Computed values

thermal ALD of Ru on Ru(0001) from Ru(C2H5)Cp(CO)2, then HCOOH, doses: 10 Pa for 2 s then 100 Pa for 10 s, with 5 s purges
functional: a mean-field microkinetic model on optB88-vdW//rev-vdW-DF2 (worse than guessing on published processes)
remark: this model missed its lab check; the model has no sink for the precursor's carbon, so any that stays limits growth; self-limited growth
net Ru GPC at 400 °C: 2.9 atoms/nm²